Compound	Space group	System	Functional	Density of states within about 0.4 eV of the Fermi level [states/eV per atom]
NbW$_{6}$Mo intermetallic	P4/mmm, no. 123	tantalum atom occupying a niobium lattice site, 1 in 4	optB88-vdW	0.448